Si(001) with an overlayer of SiO2 (model 2), Si atom (bonded to 3 O at 1.61 to 1.63 Å and 1 Si at 2.33 Å; 3.1 Å from the defect's centre; 0.6 Å into the amorphous SiO2 from the interface) at a Si dangling bond (backed by three O) (charge 0; spin moment 1 μB; 2.6 Å into the amorphous SiO2 from the interface) in a stack / HSE06 (remark: one small model of the interface) / intrinsic-atomic-orbital (IAO) charge of Si (ground state) 1.46 e